Task: estimate the DFT-r2SCAN result for Ti3P-type Ta$_3$Si (+1.6% [001] uniaxial strain, lateral dimensions fixed).
Answer: near-Fermi-level density of states (DOS, window half-width ≈ 0.4 eV) 0.534 states/eV per atom, strain energy per atom 4.373 meV/atom and uniaxial stress (+ tensile, − compressive) 5.155 GPa